Computed values

Crystal & Space group & System & Functional & Calculated E$_{g}$ [eV] & experiment \\
\hline
ScInAl$_{2}$O$_{6}$ & Cm & - & r²SCANh & 5.05 & - \\
ScVSi4 & - & (110) film, about 8 Å thick (on the ordered crystal's own axes), with Y for the outermost Sc & DFT-LDA & 0.00 & - \\
InGaAs$_{2}$(11$\bar{2}$0) surface & P3m1 & film 8.3 angstroms in thickness & LAK & 1.70 & Ga0.5In0.5As (alloy): band gap 0.8 eV (polycrystal, 100 K, direct, n = 5e16 to 2.5e18 cm-3, photoconductivity) \\
PtGe$_{2}$ & Pnnm & - & revPBE & 0.00 & band gap 0 eV (metallic, no gap) \\
ZrScHg$_{6}$ & P$\bar{6}$m2 & - & DFT (PBEsol) & 0.00 & - \\
MoSeTe & Pnma & - & rVV10 & 0.74 & - \\
NaBiSSe & Pmn2$_{1}$ & - & PBE+D3(BJ) & 0.92 & - \\
Zn$_{2}$SeS & P$\bar{4}$m2 & - & GW (G0W0@PBE) & 2.77 & - \\
TiSi2-type TiGe$_{2}$(100) surface & - & film 3.7 angstroms in thickness & DFT (PBEsol) & 0.00 & bulk TiGe2 (Fddd): band gap 0 eV (metallic, no gap) \\
ε-Ti$_{2}$N & P4$_{2}$/mnm & - & PBE+rVV10L & 0.00 & - \\
InGa$_{2}$Al$_{3}$Sb$_{6}$ & C2 & - & DFT-LDA & 0.25 & - \\
PdPtBr$_{2}$Cl$_{2}$ & - & two-dimensional (2D) nanosheet & HSE06 hybrid DFT & 2.63 & - \\
GaAl$_{7}$ & R$\bar{3}$m & - & revPBE+D3(BJ) & 0.00 & - \\
In$_{4}$Se$_{3}$ & Pnnm & - & WC & 0.00 & band gap 0.64 eV (orthorhombic, direct) \\
tetragonal ZrO$_{2}$ & - & - & revTPSS & 4.15 & band gap 5.8 eV (tetragonal) \\
Bi$_{2}$InSbTe$_{6}$ & Pm & two-dimensional (2D) nanosheet, N = 2 layers & PBE+D3 & 0.24 & - \\